Simulation summary

| crystal | symmetry | functional | result |
|---|---|---|---|
| La₆CoIr₂Pt | #146 | r²SCAN | imaginary part of the dielectric constant due to interband transitions at 0.5 eV 48; imaginary part of the dielectric constant due to interband transitions at 0.75 eV 38; imaginary part of the dielectric constant due to interband transitions at 1 eV 35; imaginary part of the dielectric constant due to interband transitions at 1.25 eV 26; imaginary part of the dielectric constant due to interband transitions at 1.5 eV 24; imaginary part of the dielectric constant due to interband transitions at 2 eV 15 |
| ordered HgSn₀.₅Ge₀.₅As₂ | #82 | r²SCAN+rVV10 | imaginary part of the dielectric constant due to interband transitions at 0.5 eV 5.1; imaginary part of the dielectric constant due to interband transitions at 0.75 eV 5.6; imaginary part of the dielectric constant due to interband transitions at 1 eV 7.4; imaginary part of the dielectric constant due to interband transitions at 1.25 eV 14; imaginary part of the dielectric constant due to interband transitions at 1.5 eV 20; imaginary part of the dielectric constant due to interband transitions at 2 eV 13 |
| LaMg₃In₂ | #71 | r²SCAN | imaginary part of the dielectric constant due to interband transitions at 3 eV 12; imaginary part of the dielectric constant due to interband transitions at 5 eV 4.2 |
| La₂Rh₃InGe₄ | #115 | r²SCAN | imaginary part of the dielectric constant due to interband transitions at 3 eV 11; imaginary part of the dielectric constant due to interband transitions at 5 eV 8.9 |
| Hf2FeIr | P4/mmm | r²SCAN | imaginary part of the dielectric constant due to interband transitions at 3 eV 16; imaginary part of the dielectric constant due to interband transitions at 5 eV 11 |
| Sc4MgRh2Ga | R-3m | r²SCAN | imaginary part of the dielectric constant due to interband transitions at 3 eV 12; imaginary part of the dielectric constant due to interband transitions at 5 eV 9.5 |
| Mg₄Au₃ | #166 | r²SCAN | imaginary part of the dielectric constant due to interband transitions at 0.5 eV 38; imaginary part of the dielectric constant due to interband transitions at 0.75 eV 47; imaginary part of the dielectric constant due to interband transitions at 1 eV 53; imaginary part of the dielectric constant due to interband transitions at 1.25 eV 51; imaginary part of the dielectric constant due to interband transitions at 1.5 eV 33; imaginary part of the dielectric constant due to interband transitions at 2 eV 19 |
| LaCu₆ | #14 | r²SCAN | imaginary part of the dielectric constant due to interband transitions at 3 eV 11; imaginary part of the dielectric constant due to interband transitions at 5 eV 6.8 |
| ScPd₆Bi | #123 | r²SCAN | imaginary part of the dielectric constant due to interband transitions at 0.5 eV 40; imaginary part of the dielectric constant due to interband transitions at 0.75 eV 36; imaginary part of the dielectric constant due to interband transitions at 1 eV 41; imaginary part of the dielectric constant due to interband transitions at 1.25 eV 31; imaginary part of the dielectric constant due to interband transitions at 1.5 eV 32; imaginary part of the dielectric constant due to interband transitions at 2 eV 28 |
| ZrPtSi₂ | #63 | r²SCAN | imaginary part of the dielectric constant due to interband transitions at 0.5 eV 55; imaginary part of the dielectric constant due to interband transitions at 0.75 eV 45; imaginary part of the dielectric constant due to interband transitions at 1 eV 34; imaginary part of the dielectric constant due to interband transitions at 1.25 eV 31; imaginary part of the dielectric constant due to interband transitions at 1.5 eV 26; imaginary part of the dielectric constant due to interband transitions at 2 eV 23 |
| Ti₁₀NiSb₅ | #97 | r²SCAN | imaginary part of the dielectric constant due to interband transitions at 0.5 eV 76; imaginary part of the dielectric constant due to interband transitions at 0.75 eV 48; imaginary part of the dielectric constant due to interband transitions at 1 eV 36; imaginary part of the dielectric constant due to interband transitions at 1.25 eV 31; imaginary part of the dielectric constant due to interband transitions at 1.5 eV 20; imaginary part of the dielectric constant due to interband transitions at 2 eV 14 |
| Ca₃Pd₂Ag | #123 | r²SCAN | imaginary part of the dielectric constant due to interband transitions at 3 eV 3.9; imaginary part of the dielectric constant due to interband transitions at 5 eV 3.8 |
| LaY₃B₂₄ | #65 | r²SCAN | imaginary part of the dielectric constant due to interband transitions at 3 eV 6.6; imaginary part of the dielectric constant due to interband transitions at 5 eV 8.3 |
| CaScBi₂ | #166 | r²SCAN+rVV10 | imaginary part of the dielectric constant due to interband transitions at 0.5 eV 9.0; imaginary part of the dielectric constant due to interband transitions at 0.75 eV 19; imaginary part of the dielectric constant due to interband transitions at 1 eV 17; imaginary part of the dielectric constant due to interband transitions at 1.25 eV 12; imaginary part of the dielectric constant due to interband transitions at 1.5 eV 13; imaginary part of the dielectric constant due to interband transitions at 2 eV 11 |
| PtAgZn₂ | #225 | r²SCAN | imaginary part of the dielectric constant due to interband transitions at 0.5 eV 62; imaginary part of the dielectric constant due to interband transitions at 0.75 eV 38; imaginary part of the dielectric constant due to interband transitions at 1 eV 16; imaginary part of the dielectric constant due to interband transitions at 1.25 eV 8.6; imaginary part of the dielectric constant due to interband transitions at 1.5 eV 4.9; imaginary part of the dielectric constant due to interband transitions at 2 eV 2.0 |
| GeSi₂P₄ | #111 | r²SCAN | imaginary part of the dielectric constant due to interband transitions at 3 eV 7.0; imaginary part of the dielectric constant due to interband transitions at 5 eV 20 |
| Y₂PdAg₃ | #25 | r²SCAN | imaginary part of the dielectric constant due to interband transitions at 3 eV 6.9; imaginary part of the dielectric constant due to interband transitions at 5 eV 5.6 |
| Ba₃Mg₄Ga₄ | #71 | r²SCAN | imaginary part of the dielectric constant due to interband transitions at 3 eV 9.3; imaginary part of the dielectric constant due to interband transitions at 5 eV 4.9 |
| ThRu₂B₂ | #70 | r²SCAN | imaginary part of the dielectric constant due to interband transitions at 0.5 eV 32; imaginary part of the dielectric constant due to interband transitions at 0.75 eV 19; imaginary part of the dielectric constant due to interband transitions at 1 eV 16; imaginary part of the dielectric constant due to interband transitions at 1.25 eV 17; imaginary part of the dielectric constant due to interband transitions at 1.5 eV 19; imaginary part of the dielectric constant due to interband transitions at 2 eV 25 |
| Ti2W | P-3m1 | r²SCAN | imaginary part of the dielectric constant due to interband transitions at 0.5 eV 77; imaginary part of the dielectric constant due to interband transitions at 0.75 eV 73; imaginary part of the dielectric constant due to interband transitions at 1 eV 56; imaginary part of the dielectric constant due to interband transitions at 1.25 eV 39; imaginary part of the dielectric constant due to interband transitions at 1.5 eV 25; imaginary part of the dielectric constant due to interband transitions at 2 eV 15 |
| RhPdPt | Pmmn | r²SCAN | imaginary part of the dielectric constant due to interband transitions at 0.5 eV 306; imaginary part of the dielectric constant due to interband transitions at 0.75 eV 101; imaginary part of the dielectric constant due to interband transitions at 1 eV 60; imaginary part of the dielectric constant due to interband transitions at 1.25 eV 42; imaginary part of the dielectric constant due to interband transitions at 1.5 eV 34; imaginary part of the dielectric constant due to interband transitions at 2 eV 22 |
| La₂Au₄Zn₃Ga | #115 | r²SCAN | imaginary part of the dielectric constant due to interband transitions at 3 eV 5.6; imaginary part of the dielectric constant due to interband transitions at 5 eV 7.4 |
| Pr₉Ga₄ | #87 | r²SCAN | imaginary part of the dielectric constant due to interband transitions at 0.5 eV 60; imaginary part of the dielectric constant due to interband transitions at 0.75 eV 37; imaginary part of the dielectric constant due to interband transitions at 1 eV 33; imaginary part of the dielectric constant due to interband transitions at 1.25 eV 33; imaginary part of the dielectric constant due to interband transitions at 1.5 eV 29; imaginary part of the dielectric constant due to interband transitions at 2 eV 22 |
| ordered Mg₀.₂Zn₀.₈Pd | #123 | r²SCAN | imaginary part of the dielectric constant due to interband transitions at 0.5 eV 49; imaginary part of the dielectric constant due to interband transitions at 0.75 eV 23; imaginary part of the dielectric constant due to interband transitions at 1 eV 18; imaginary part of the dielectric constant due to interband transitions at 1.25 eV 14; imaginary part of the dielectric constant due to interband transitions at 1.5 eV 11; imaginary part of the dielectric constant due to interband transitions at 2 eV 9.6 |